Q: What does r²SCAN give for the (11-20) surface of ScTiSnN (space group P63mc) (7.9 Å film)?
A: The mean nearest-neighbor separation is 2.239 Å, the extent of the slab's atomic coordinates along the surface normal is 6.737 Å and the shortest interatomic distance d_min is 1.947 Å.

Task: estimate the PET-OMAD-S (machine-learned potential) result for Cd2Hg2Zn4Se7S (space group Pm).
Answer: arithmetic mean of the Voigt and Reuss shear moduli 19.98 GPa, Young's modulus (Voigt–Reuss–Hill average) 53.63 GPa, largest normal-mode wavenumber at the simulation cell's Brillouin-zone center 298.1 1/cm, mixing energy relative to CdHgZn₂S₄ and CdHgZn₂Se₄ in the R3m structure -3.856 meV/atom, Poisson's ratio νH in the Hill approximation 0.342 and polycrystalline longitudinal sound velocity 3.681 km s⁻¹

Q: What does HSE06 give for a (010) film of Mn2Ir (about 7 Å thick, with Pt for the outermost Ir)?
A: The calculated energy gap is 0.00 eV.

Q: What does HSE06 give for the cesium magnesium zinc arsenide CsMg₂Zn₂As₃ (space group P-4m2)?
A: The calculated largest eigenvalue gap in the neighborhood of the Fermi level is 1.620 eV and the calculated HOMO-LUMO energy gap ΔEHL is 1.620 eV.

Q: What does r²SCAN give for the cesium rubidium magnesium bromide CsRb₂MgBr₅ (space group Immm)?
A: The me* is 0.37 m0.

Q: What does HSE06 give for a neutral Se vacancy defect (v_Se) (next to 1 Cd, 1 Mg and 2 Zn) in ordered Mg₀.₂₅Cd₀.₅Zn₀.₂₅Se (space group Pm) (32-atom cell, from the pure elements)?
A: The formation energy is 3.57 eV.

Task: estimate the WC result for the Ba-Mg-In compound Ba₄MgIn (space group P4/mmm).
Answer: D(E) averaged from about 0.4 eV below to about 0.4 eV above EF 0.897 states/eV per atom

Task: estimate the HSE06 result for YRu2CP (space group Cmcm).
Answer: D(E) averaged from about 0.4 eV below to about 0.4 eV above EF 0.280 states/eV per atom

Q: What does r²SCAN+SOC give for a Pb-on-In substitution (Pb_In) (site 3 of 4) in La-Y-In compound LaY₂In₉ (space group P4/mmm) (1 in 18)?
A: The D(E) averaged from about 0.4 eV below to about 0.4 eV above EF is 0.431 states/eV per atom.

Task: estimate the AM05 result for a neutral Al interstitial in Al8As7Sb (space group Cm) (48-atom cell, from the pure elements) (remark: doubtful: it includes the strain energy of another functional's geometry).
Answer: formation energy 2.70 eV

Q: What does PBEsol give for a (110) film of ordered PdIn₀.₅Al₀.₅ (about 9 Å thick, with Hf for the outermost Al)?
A: The mean nearest-neighbor separation is 2.642 Å, the thickness t measured between outermost atomic centres is 7.172 Å and the nearest-neighbour separation between a substitutional atom and the host film is 2.693 Å.

Q: What does PET-OMat-S (machine-learned potential) give for a Ru-on-Ir substitution (Ru_Ir) in Ti-Mn-Ir compound Ti₄MnIr (space group P4/mmm) (1 in 4)?
A: The substitution energy is 0.49 eV.